Computed values

1. ordered Mg$_{0.5}$Zn$_{0.5}$Cu$_{2}$ [F-43m]: DFT-r2SCAN bare conduction-electron plasma energy E$_{p}$ 7.29 eV, lowest-energy plasmon 11.30 eV, negative of the ratio of the real to the imaginary part of the permittivity at 633 nm 2.2, solar absorptance α$_{s}$ (opaque) 18 %, light transmittance τ$_{v}$ of a 10 nm layer 39 %, mean interband ε″ (800–2500 nm) 35